Simulation summary

r2SCAN+rVV10 run on vacuum-separated ZrO₂ (010) slab containing 6 cation planes and constructed from the non-centrosymmetric orthorhombic structure (space group Pca2_1), polar axis c, with 3 H2O taken up on each face per 27 Å² cell (remark: not checked against measurements) finished: interlayer separation Δz between cation planes 1 and 2 (plane 1 at the surface, two-face average) = 2.316 Å, interlayer separation Δz between cation planes 2 and 3 (plane 1 at the surface, two-face average) = 2.705 Å, interlayer separation Δz between cation planes 3 and 4 (plane 1 at the surface, two-face average) = 2.348 Å
r2SCAN+rVV10 run on vacuum-separated Hf₀.₅Zr₀.₅O₂ (111) slab containing 3 cation layers and constructed from the monoclinic structure (space group P21/c), Hf and Zr in alternate planes, with 4 H2O taken up on each face per 49 Å² cell (remark: not checked against measurements; sensitive to the arrangement of H) finished: distance between cation planes 1 and 2, counting from the side with the higher vacuum potential = 2.831 Å, distance between cation planes 2 and 3, counting from the side with the higher vacuum potential = 2.835 Å
r2SCAN+rVV10 run on free-standing HfO₂ slab (parent phase: non-polar orthorhombic Pbcn, orientation: (100), cation layers: 6), indexed on a 4.9 × 5.7 × 5.2 Å cell, at -1.5% biaxial strain, bare (remark: not checked against measurements) finished: interlayer separation Δz between cation planes 1 and 2 (plane 1 at the surface, two-face average) = 2.454 Å, interlayer separation Δz between cation planes 2 and 3 (plane 1 at the surface, two-face average) = 2.502 Å, interlayer separation Δz between cation planes 3 and 4 (plane 1 at the surface, two-face average) = 2.480 Å
r2SCAN+rVV10 run on substrate-free ultrathin film of anatase-type TiO₂ (parent space group I41/amd, (100) orientation, 8 cation layers), 2×1 cell, with 2 H2O taken up on each face per 72 Å² cell (remark: not checked against measurements) finished: interlayer separation Δz between cation planes 1 and 2 (plane 1 at the surface, two-face average) = 1.887 Å, interlayer separation Δz between cation planes 2 and 3 (plane 1 at the surface, two-face average) = 1.924 Å, interlayer separation Δz between cation planes 3 and 4 (plane 1 at the surface, two-face average) = 1.870 Å, interlayer separation Δz between cation planes 4 and 5 (plane 1 at the surface, two-face average) = 1.914 Å